Computed values

When bronze-phase TiO2 (+0.5% uniaxial strain along [010]) is calculated with r2SCAN, the longest distance from O to its first shell of neighbours is 2.128 Å and the mean transverse strain is -0.149 %. We ran PBEsol on In4GaSb5 (Imm2) (-1.2% biaxial strain in the (001) plane) and found that its energy relative to the unstrained cell is 1.881 meV/atom and its mean in-plane stress, positive in tension is -0.771 GPa. We ran PET-OMat-S (machine-learned potential) on La2MnZnN (P4/mmm) and found that its volume is 20.5 Å³/atom. When ZrSn2S4Se2 (P3m1) is calculated with LDA, the theoretical smallest direct gap is 1.117 eV. We ran PBEsol on ReTiB2 (Amm2) and found that its density of states within about 0.2 eV of the Fermi level is 0.421 states/eV per atom, its mean Fermi velocity is 4.722 10⁵ m/s, its shear modulus (Hill average) is 212.0 GPa, its Young's modulus (Hill average) is 517.7 GPa, its Poisson's ratio (Hill average) is 0.221 and its longitudinal speed of sound in a polycrystal is 7.395 km/s. When LaYV2O8 (I-4) is calculated with optB86b-vdW, the hole mass (harmonic mean over directions) is 2.227 m_e. When Cd4ZnS3Se2 (Imm2) is calculated with LDA, the hole mass (harmonic mean over directions) is 0.549 m_e. We ran r2SCAN on SnGe3Si6 (I-4m2) (-1% uniaxial strain along [110]) and found that its mean transverse strain is 0.273 %. When LaPt2GaGe (I4mm) is calculated with PET-OMAD-S (machine-learned potential), the formation energy is -0.90 eV/atom. When Hf3NbRh2 (P4/mmm) is calculated with WC, the theoretical band gap is 0.00 eV. We ran r2SCAN+rVV10 on ZnCdGeSiAs4 (I-4) and found that its formation energy is -0.13 eV/atom. When LaBr2I (Cmcm) is calculated with evGW0@r2SCAN, the theoretical band gap is 5.01 eV.